With hybrid DFT (HSE06), we obtain for the (100) surface of Ni3Cu2Ga (space group Cmmm) (7.3 Å film) a work function φ of 4.70 eV.

With DFT (LDA), we obtain for a sheet of VOBr2 (space group Immm) (2 layers) (remark: doubtful) a work function φ of 5.84 eV.

Calculations on the (100) surface of Fe3PtNi2 (space group Cmmm) (5.4 Å film) with DFT (LDA) yield a work function φ of 4.86 eV.

With r2SCAN+SOC, we obtain for the (100) surface of Au3Cu7 (space group C2/m) (19.9 Å film) a work function φ of 4.64 eV.

With DFT-PBEsol, we obtain for a (10-10) film of CrPdP (about 11 Å thick, with Mn for the outermost Cr) a work function φ of 4.29 eV.

Calculations on the (10-10) surface of B6 Sc1 V2 (space group P6/mmm, #191) (4.5-Å-thick slab) with HSEsol yield a work function φ of 5.37 eV.

With DFT-PBEsol, we obtain for the (100) surface of Na3CrO4 (space group I-42m) (12.5 Å film) a work function φ of 2.98 eV.

With r2SCAN+SOC, we obtain for the (110) surface of Ru1 V3 (space group Fm-3m, #225) (4.2-Å-thick slab) a work function φ of 4.58 eV.